DFT results

Task: estimate the DFT-r2SCAN result for potassium niobate (#38) (under +4.5% shear between [001] and [100]) (remark: doubtful).
Answer: hole effective mass (harmonic mean over directions) 1.599 m0

Task: estimate the rev-vdW-DF2 result for carbonyl sulfide (#160) (-1% equibiaxial strain in (10-10)).
Answer: atomic volume 20.7 Å³/atom

Q: What does DFT-HSE06 give for Pt2Ir3Al5 (P4/mmm)?
A: The electronic DOS in a window of about ±0.2 eV centered on the Fermi energy is 0.172 states/eV per atom.

Task: estimate the QSGW result for sodium yttrium oxide (#141).
Answer: theoretical minimum direct band gap 7.737 eV